Computed values

Q: What does r2SCAN+rVV10//rev-vdW-DF2 give for the sublimation Cu2(C8H17N2O)2(s) → Cu2(C8H17N2O)2(g) (C8H17N2O has SMILES COC(=NC(C)C)[N-]C(C)C) (molecular crystal, space group P-1, 4 formula units per primitive cell) (remark: the same calculation in rev-vdW-DF2 missed its lab check on differences between like compounds)?
A: The E_sub (no ZPE or thermal corrections) is 152.0 kJ mol⁻¹ and the estimated sublimation enthalpy ΔH_sub at 298 K (static ΔE_sub − 2RT) is 147.1 kJ mol⁻¹.

Task: estimate the r2SCAN+rVV10//rev-vdW-DF2 result for solid Ti(C12H20N)(C7H7) (C12H20N has SMILES CC(C)(C)c1ccc(C(C)(C)C)[n-]1, C7H7 has SMILES C1=CC=C[CH-]C=C1) (molecular crystal, space group P21/c, Z = 4 in the primitive cell, hypothetical structure based on the Zr analogue) (remark: the same calculation in rev-vdW-DF2 missed its lab check on differences between like compounds).
Answer: E_sub (no ZPE or thermal corrections) 123.9 kJ mol⁻¹ and estimated sublimation enthalpy ΔH_sub at 298 K (static ΔE_sub − 2RT) 119.0 kJ mol⁻¹

Task: estimate the r2SCAN-D4//rev-vdW-DF2 result for solid Al(C7H13N2)(Me)2 (C7H13N2 has SMILES CN=C(C)C=C(C)[N-]C) (molecular crystal, space group Pmmn, 2 formula units per primitive cell) (remark: the same calculation in rev-vdW-DF2 missed its lab check on differences between like compounds).
Answer: E_sub (no ZPE or thermal corrections) 98.1 kJ mol⁻¹, solid-to-gas enthalpy change at 298 K 93.0 kJ mol⁻¹ and dispersion component (D4) of the static energy of sublimation 54.6 kJ mol⁻¹

Q: What does r2SCAN+rVV10//rev-vdW-DF2 give for the sublimation of 1/2 Mo2Cl10(s) to MoCl5(g) (molecular solid, space group: P-1, formula units per primitive cell: 1) (remark: the same calculation in rev-vdW-DF2 missed its lab check on differences between like compounds; the crystal has an imaginary mode; the crystal's electronic state is unsure)?
A: The E_sub (no ZPE or thermal corrections) is 98.5 kJ mol⁻¹ and the solid-to-gas enthalpy change at 298 K is 93.8 kJ mol⁻¹.